## bare Cu(111), reaction Ru(tmm)(CO)3 → Ru(tmm)(CO)2* + CO* (Ru(tmm)(CO)3 = tricarbonyl(trimethylenemethane)ruthenium) at a full inhibitor layer of octylphosphonic acid (bound by OctPO3H2 → PC8H18O3* + ½ H2; 5.4 per nm²), 1.48 nm² cell, gas at 10 Pa
transition-state theory on optB88-vdW//r²SCAN+rVV10 results
remark: not checked against measurements; a surface atom is drawn up, over an unknown barrier; from a constrained structure, not a true saddle; the inhibitors move aside, over an unknown barrier; with estimated vibrations
log10 of the rate constant of the reaction from the adsorbed state in s⁻¹ (250 °C): -49.1

## a-HfO₂ (6.7 OH/nm²), reaction O-[C3H9Si]* + ZnEt2 → O-ZnEt* + [C3H9Si]Et (ZnEt2 = diethylzinc) at a full inhibitor layer of (dimethylamino)trimethylsilane (bound by SiMe3(NMe2) + H* → SiC3H9* + C2H7N; 2.5 per nm²), less one molecule per cell,, 1.19 nm² surface unit cell, gas-phase pressure of 10 Pa
transition-state theory on ωB97M-V//r²SCAN+rVV10 results
remark: not checked against measurements; one patch of a glass that a learned potential made; with estimated vibrations
log10 of the rate constant of the reaction from the adsorbed state in s⁻¹ (250 °C): -7.7

## amorphous SiO2 with 4.1 OH per nm², reaction Ru(PhEt)(Et-chd) → Ru(PhEt)* + Et-chd (Ru(PhEt)(Et-chd) = (1-ethyl-1,4-cyclohexadiene)(ethylbenzene)ruthenium) at a full inhibitor layer of (dimethylamino)trimethylsilane (bound by SiMe3(NMe2) + H* → SiC3H9* + C2H7N; 2.8 per nm²), 1.45 nm² cell, gas at 10 Pa
transition-state theory on HSE06-D3(BJ)//r²SCAN+rVV10 results
remark: not checked against measurements; a higher saddle may lie on the way; crowded by its periodic images; from a constrained structure, not a true saddle; one patch of a glass that a learned potential made; the constraint may raise the top; the slab has a lower form; the true top may be higher; with estimated vibrations
log10 of the rate constant of the reaction from the adsorbed state in s⁻¹ (250 °C): -24.2

## bare ruthenium(0001), reaction [C6H6N]* + Hf(MeCp)2Me2 → Me* + [C6H6N]Hf(MeCp)2Me* (Hf(MeCp)2Me2 = dimethylbis(methylcyclopentadienyl)hafnium) at a full inhibitor layer of aniline (bound by aniline → C6H6N* + ½ H2; 1.9 per nm²), less one molecule per cell,, 1.57 nm² surface unit cell, gas-phase pressure of 10 Pa
transition-state theory on rev-vdW-DF2//r²SCAN+rVV10 results
remark: not checked against measurements; from a constrained structure, not a true saddle; the true top may be higher; with estimated vibrations
log10 of the rate constant of the reaction from the adsorbed state in s⁻¹ (250 °C): 4.7

## bare W(110), reaction Zr(NMe2)4 → C8H23N4Zr* + H* (by C-H scission; Zr(NMe2)4 = tetrakis(dimethylamido)zirconium) at a full inhibitor layer of aniline (bound by aniline → C6H6N* + ½ H2; 2.7 per nm²), 1.48 nm² cell, gas at 10 Pa
transition-state theory on rev-vdW-DF2//r²SCAN+rVV10 results
remark: not checked against measurements; an unconfirmed saddle; with estimated vibrations
log10 of the rate constant of the reaction from the adsorbed state in s⁻¹ (250 °C): -1.5

## clean (100)-oriented TiN surface, reaction [C5H7O2]* + TiCl4 → Cl* + [C5H7O2]TiCl3* at a full inhibitor layer of acetylacetone (enol) (bound by Hacac → C5H7O2* + ½ H2; 3.4 per nm²), less one molecule per cell,, 1.78 nm² surface unit cell, gas-phase pressure of 10 Pa
transition-state theory on optB88-vdW//r²SCAN+rVV10 results
remark: not checked against measurements; from a constrained structure, not a true saddle; the adsorbed precursor is ionized, so this holds only at about one per cell; the top may be a constrained point on the way into the layer; with estimated vibrations
log10 of the rate constant of the reaction from the adsorbed state in s⁻¹ (250 °C): 6.8

## NH₂/H-terminated Si(100)-(2×1) (one of each per dimer, all NH₂ on the same side of the dimer row), reaction N-H* + RuO4 → N-RuO3(OH)*, 1.18 nm² surface unit cell, gas-phase pressure of 10 Pa
transition-state theory on HSE06-D3(BJ)//r²SCAN+rVV10 results
remark: r2SCAN+rVV10 missed its lab check on sticking probabilities; a lower, reacted state exists; an electron probably moves on adsorption; its electronic state is in doubt; with estimated vibrations
log10 of the rate constant of the reaction from the adsorbed state in s⁻¹ (250 °C): 3.6

## amorphous Si3N4 with 4.3 NH2 and 4.3 NH per nm², carrying the product of N-H* + MoCp2H2 → N-MoH2(C5H5)* + CpH, reaction MoH2(C5H5)* + H2 → MoH3* + CpH, 1.16 nm² surface unit cell, gas-phase pressure of 10 Pa
transition-state theory on rev-vdW-DF2//r²SCAN+rVV10 results
remark: not checked against measurements; a lower path may exist; includes a rearrangement of the surface; its edge-sharing tetrahedra may be unusually reactive; one patch of a glass that a learned potential made; the slab has a lower form; with estimated vibrations
log10 of the rate constant of the reaction from the adsorbed state in s⁻¹ (250 °C): 8.1

## bare molybdenum(110), reaction MoF6 → MoF5* + F* at a full inhibitor layer of acetylacetone (enol) (bound by Hacac → C5H7O2* + ½ H2; 3.3 per nm²), 1.54 nm² surface unit cell, gas-phase pressure of 10 Pa
transition-state theory on rev-vdW-DF2//r²SCAN+rVV10 results
remark: not checked against measurements; each molecule is taken to wait as the bound ion; the adsorbed precursor is ionized, so this holds only at about one per cell; with estimated vibrations
log10 of the rate constant of the reaction from the adsorbed state in s⁻¹ (400 °C): -2.2